Calculated properties

Au2 Mg1 Sr1 (P4/mmm); r²SCAN; density 9.321 g/cm³; mean distance to the nearest neighbour 2.978 Å; lattice constant a 3.567 Å; lattice constant c 7.085 Å; mean distance from the Sr site to its 14 nearest neighbours 3.405 Å
B2 O6 Pb1 Si1 (R-3); PBEsol; lowest optical phonon at the zone centre (negative if imaginary) 95.31 cm⁻¹; mean electronic relative permittivity 3.950; long-wavelength refractive index (mean over directions) 1.988; birefringence (extraordinary less ordinary index) -0.050
Al (Pm-3n); r²SCAN; density 2.755 g/cm³; mean distance to the nearest neighbour 2.608 Å; lattice constant a 5.067 Å; mean distance from the Al site to its first shell of neighbours 2.920 Å [measured: Al (cubic, Fm-3m): density = 2.7 g/cm³ (293 K)]
As2 B1 In3 P2 (Amm2); HSE06; lowest optical phonon at the zone centre (negative if imaginary) 34.10 cm⁻¹
As4 B3 In1 (P-4m2); HSE06; energy of formation 0.06 eV per atom
Hf1 N2 Zn1 (I4_1/amd); LDA; hole mass (harmonic mean over directions) 0.543 m_e; shear modulus (Hill average) 115.3 GPa; Young's modulus (Hill average) 296.3 GPa; energy relative to the P3m1 structure 37.87 meV/atom; Poisson's ratio (Hill average) 0.285
Br6 Cd1 Sn1 (R-3); PBEsol; lowest optical phonon at the zone centre (negative if imaginary) 38.85 cm⁻¹
Al2 Ba1 Se4 (I4/m); MACE-MPA-0 (machine-learned potential); bulk modulus 22 GPa